Simulation summary

crystal	system	theory	remark	energy of segregation from the most favorable bulk Mo site (negative for exothermic segregation) [eV]
asymmetric coincidence-site-lattice boundary Σ23 (5 $\bar{1}$4 3)/($\bar{5}$ $\bar{1}$3 6) in bcc Mo, misoriented by 40.5°, with interstitial C	site no. 25 of 82 in order of increasing energy from a machine-learning potential, 0.66 solutes per nm²	r2SCAN	not checked against measurements	-1.58